{"formula": "Sb(0001) on a N-terminated ε-Fe2N-type Ta₂N(−12−11) substrate", "xc": "r2SCAN+rVV10", "ideal work of separation (W_sep) [J/m²]": 1.18, "θc [°]": 0, "interface distance d_int [angstrom]": 1.69}
{"formula": "triclinic HfZrO₄(001) [baddeleyite (001)] grown on orthorhombic Bi₂TeO₆(010)", "xc": "r2SCAN+rVV10", "separation work [J/m²]": 2.35, "d_min (film–substrate) [angstrom]": 2.09, "dipole potential step across the interface [eV]": -0.405}
{"formula": "Pm-3m LuPd(110) on I4/mmm Ca4Sb2O(001)", "xc": "r2SCAN+rVV10", "remark": "this method failed a lab check: work of separation", "separation work [J/m²]": 1.12}
{"formula": "Pmn21 Cu2MgSiS4(010) on F-43m GaSb(110)", "xc": "r2SCAN+rVV10", "separation work [J/m²]": 0.561, "d_min (film–substrate) [angstrom]": 2.56, "dipole potential step across the interface [eV]": 0.132}
{"formula": "P-4m2 Ga2AsP(001) [zincblende (100)] on Fm-3m CaO(100)", "xc": "r2SCAN+rVV10", "separation work [J/m²]": 0.895, "d_min (film–substrate) [angstrom]": 1.96, "dipole potential step across the interface [eV]": 2.68}
{"formula": "orthorhombic RuAs₂(010) grown on rhombohedral Al₂O₃(11-23)", "xc": "r2SCAN+rVV10", "separation work [J/m²]": 0.795, "d_min (film–substrate) [angstrom]": 1.84, "dipole potential step across the interface [eV]": 0.143}
{"formula": "rhombohedral PrAlO₃(10-11) grown on rhombohedral Al₂O₃(01-12), lattice match 2", "xc": "r2SCAN+rVV10", "separation work [J/m²]": 1.85, "d_min (film–substrate) [angstrom]": 1.83, "dipole potential step across the interface [eV]": -2.07}
{"formula": "cubic YN(100) grown on monoclinic BiVO₄(010)", "xc": "r2SCAN+rVV10", "separation work [J/m²]": 1.22, "d_min (film–substrate) [angstrom]": 2.35, "dipole potential step across the interface [eV]": -1.19}